Simulation summary

ordered W$_{0.5}$Mo$_{0.5}$N in P3m1, no. 156 by GGA-PBEsol -> ΔE$_f$ -0.3 eV per atom
Al$_2$GaNb$_3$N$_8$ in Pm, no. 6 by SevenNet-l3i5 (machine-learned potential) -> ΔE$_f$ -0.8 eV per atom
CsTlP$_2$S$_6$ in Imm2, no. 44 by GGA-PBEsol -> ΔE$_f$ -0.5 eV per atom
wurtzite cadmium(II) telluride in P6$_3$mc, no. 186 by RPBE+D3 (remark: doubtful: it includes the strain energy of another functional's geometry) -> ΔE$_f$ -0.4 eV per atom; vs experiment: CdTe (zincblende, F-43m): formation enthalpy = -22.1 kcal/mol
HfZrTaNb2N5 in Imm2 by SCAN (remark: doubtful: it includes the strain energy of another functional's geometry) -> ΔE$_f$ -1.4 eV per atom
Sb$_2$Ga$_2$Se$_4$TeS in Pm, no. 6 by GGA-PBE (remark: doubtful: it includes the strain energy of another functional's geometry) -> ΔE$_f$ -0.3 eV per atom
PtPdSi$_2$ in Pmc2$_1$, no. 26 by PET-OMAD-S (machine-learned potential) -> ΔE$_f$ -0.7 eV per atom
K$_4$P$_3$ in Cmcm, no. 63 by GGA-PBE -> ΔE$_f$ -0.4 eV per atom
TaNO in C2/m, no. 12 by GGA-PBE (remark: doubtful: it includes the strain energy of another functional's geometry) -> ΔE$_f$ -1.9 eV per atom
Co$_2$NiRuSi$_8$ in Pmm2, no. 25 by MACE-MPA-0 (machine-learned potential) -> ΔE$_f$ -0.4 eV per atom
Sn$_3$Ge$_2$Si in P3m1, no. 156 by SevenNet-l3i5 (machine-learned potential) -> ΔE$_f$ 0.1 eV per atom
Ni$_2$AuSn in Fm$\bar{3}$m, no. 225 by PET-OMat-S (machine-learned potential) -> ΔE$_f$ -0.1 eV per atom
In6AsP2Sb3 in P31m by PET-OMAD-S (machine-learned potential) -> ΔE$_f$ -0.1 eV per atom
Al$_4$GeO$_8$ in C2/m, no. 12 by DFT-LDA (remark: doubtful: it includes the strain energy of another functional's geometry) -> ΔE$_f$ -3.1 eV per atom
L12 MgAg$_3$ by DFT-LDA (remark: doubtful: it includes the strain energy of another functional's geometry) -> ΔE$_f$ -0.2 eV per atom
ScVAl2 in Pmmm by r²SCAN (remark: doubtful: it includes the strain energy of another functional's geometry) -> ΔE$_f$ -0.3 eV per atom
ordered Ta$_{0.5}$Nb$_{0.5}$C in R$\bar{3}$m, no. 166 by RPBE (remark: doubtful: it includes the strain energy of another functional's geometry) -> ΔE$_f$ -0.6 eV per atom
zinc-blende gallium bismide in F$\bar{4}$3m, no. 216 by PET-OMAD-S (machine-learned potential) -> ΔE$_f$ 0.1 eV per atom
CuInSSe in R3m by GGA-PBE -> ΔE$_f$ -0.4 eV per atom
TiPdSi$_2$ in P2$_1$/m, no. 11 by WC -> ΔE$_f$ -0.5 eV per atom
Pb6SeTe5 in P-3m1 by MACE-MPA-0 (machine-learned potential) -> ΔE$_f$ -0.5 eV per atom
Fe$_3$Co$_4$Ni$_5$ in Pmmm, no. 47 by GGA-PBEsol (remark: doubtful: it includes the strain energy of another functional's geometry) -> ΔE$_f$ 0.0 eV per atom
MnP-type WP in Pnma by r²SCAN -> ΔE$_f$ -0.4 eV per atom
YTiO$_3$ in R3c, no. 161 by optB88-vdW (remark: doubtful: it includes the strain energy of another functional's geometry) -> ΔE$_f$ -3.7 eV per atom
CdInAlO$_4$ in R3m, no. 160 by SevenNet-0+D3(BJ) (machine-learned potential) -> ΔE$_f$ -2.0 eV per atom
LiPd2Cu in Fm-3m by PET-MAD-S 1.6 (machine-learned potential) -> ΔE$_f$ -0.3 eV per atom
lithium aluminum ditelluride in I$\bar{4}$2d, no. 122 by PET-OMat-S (machine-learned potential) -> ΔE$_f$ -0.7 eV per atom
rutile hafnium(IV) oxide in P4$_2$/mnm, no. 136 by GGA-PBE -> ΔE$_f$ -3.6 eV per atom; vs experiment: HfO2 (monoclinic, P21/c): formation enthalpy = -1144.7 kJ/mol (298 K)
Hf5CN4 in I4/m by GGA-PBEsol (remark: doubtful: it includes the strain energy of another functional's geometry) -> ΔE$_f$ -1.8 eV per atom
Al$_3$GaPBi$_2$Sb in Cm, no. 8 by PET-MAD-S 1.6 (machine-learned potential) -> ΔE$_f$ -0.2 eV per atom
CoCuSi$_2$ in Pmn2$_1$, no. 31 by GGA-PBE -> ΔE$_f$ -0.2 eV per atom
thortveitite (scandium pyrosilicate) by revPBE (remark: doubtful: it includes the strain energy of another functional's geometry) -> ΔE$_f$ -3.0 eV per atom